Simulation summary

At the DFT-LDA level, ordered Hf0.5Zr0.5N [P4/mmm, tetragonal] (remark: doubtful: it includes the strain energy of another functional's geometry) shows an E_form of -2.19 eV/atom.